DFT results

formula	case	method	remark	result
Bi diffusion along the Σ5 (310)[001] symmetric tilt grain boundary in fcc Rh	-	r2SCAN	this method missed its lab check; may depend on the cell's width	activation energy in the easiest direction minus the bulk value -1.03 eV; Ea,gb(min) − Ea,bulk + ΔE_seg -2.18 eV
self-diffusion along the (210)[001] Σ5 symmetric tilt grain boundary of fcc Au	-	PBEsol	the same calculation in r2SCAN missed its lab check; may depend on the cell's width	activation energy in the easiest direction minus the bulk value -0.65 eV
interfacial diffusion of Zn at the Cu(111)/β-Si₃N₄(0001) coincidence interface	9:1 surface unit cells, twist angle 0°, in-plane strain in Si₃N₄ of -0.3% and -0.3%	RPBE	the same calculation in r2SCAN missed its lab check; an idealized interface; may depend on the cell's width	activation energy in the easiest direction minus the bulk value -0.23 eV; Ea,gb(min) − Ea,bulk + ΔE_seg -0.34 eV